Calculated properties

a-InGaZnO$_{4}$ (low density, 4.75 g/cc), H atom (neighbours In at 1.71 Å (which has 3 O); nearest O at 2.88 and 3.12 Å) at an O vacancy holding two H (charge +2; as one H on metal and a hydroxyl; the missing O was bonded to 2 In and 1 Zn; nearest metals In at 2.0 Å, Zn at 2.5 Å, Zn at 2.8 Å, Zn at 3.7 Å and Ga at 4.0 Å) by r²SCAN (remark: such values missed their lab check, which had only other elements; a learned potential made the glass; includes a lasting rearrangement of the glass) -> quadrupolar coupling C_Q(²H) 0.062 MHz, asymmetry parameter η of the electric field gradient tensor 0.02